In₃Ga₂As₂Bi₃ [R3m, #160] was studied in DFT (r2SCAN) (remark: metallic, and in good metals electrons carry most of the heat; the lattice part leaves out scattering by electrons, so may be too high), where its frequency of the lowest Γ-point optical mode (negative values denote imaginary frequencies) equals 22.31 cm-1, its orientation-averaged phonon thermal conductivity at room temperature equals 4.910 W/mK, its in-plane (⊥ c) lattice thermal conductivity at room temperature equals 5.788 W/mK and its direction-averaged lattice contribution to the thermal conductivity at room temperature with every element isotopically pure equals 4.921 W/mK. LaCuGa2 [R-3m] was studied in HSE12s, where its frequency of the lowest Γ-point optical mode (negative values denote imaginary frequencies) equals 89.23 cm-1. Within rVV10, Zr₃Ti₃Te₄ [Amm2, #38] (+1% [100] uniaxial strain) is found to have a frequency of the lowest Γ-point optical mode (negative values denote imaginary frequencies) of 58.99 cm-1. Within DFT (r2SCAN), ZrNi₂Si₂ [I4/mmm, #139] (under biaxial strain of -1.2% in the (001) plane) is found to have a frequency of the lowest Γ-point optical mode (negative values denote imaginary frequencies) of 176.0 cm-1. Within DFT-LDA, HfZrCO [P4/mmm, #123] is found to have a frequency of the lowest Γ-point optical mode (negative values denote imaginary frequencies) of 166.4 cm-1. Within hybrid DFT (HSE06), Zn₅S₃Te₂ [C2, #5] (+3% axial strain along [010] at fixed cross-section) is found to have a frequency of the lowest Γ-point optical mode (negative values denote imaginary frequencies) of 75.33 cm-1. Within PET-MAD-S 1.6 (machine-learned potential), TaNb₃Ti₂C₃ [P3m1, #156] is found to have a frequency of the lowest Γ-point optical mode (negative values denote imaginary frequencies) of 28.17 cm-1. MgCd2HgTe4 [P-42m] was studied in hybrid DFT (HSE06), where its frequency of the lowest Γ-point optical mode (negative values denote imaginary frequencies) equals 28.60 cm-1. Within DFT (r2SCAN), BeCdGeS₃O [P1, #1] (under biaxial strain of +1% in the (010) plane) is found to have a frequency of the lowest Γ-point optical mode (negative values denote imaginary frequencies) of 82.97 cm-1, an average high-frequency dielectric constant of 5.152 and a polarization-averaged long-wavelength refractive index of 2.270. PdGa₂ [I4/mcm, #140] was studied in PET-MAD-S 1.6 (machine-learned potential), where its frequency of the lowest Γ-point optical mode (negative values denote imaginary frequencies) equals 76.40 cm-1. ScInS₂ [R3̄m, #166] was studied in DFT (PBEsol), where its frequency of the lowest Γ-point optical mode (negative values denote imaginary frequencies) equals 51.36 cm-1. SrHfNiAs₂ [I4̄m2, #119] (at the lattice parameters of SrTiNiAs₂) was studied in DFT (r2SCAN), where its frequency of the lowest Γ-point optical mode (negative values denote imaginary frequencies) equals 88.28 cm-1.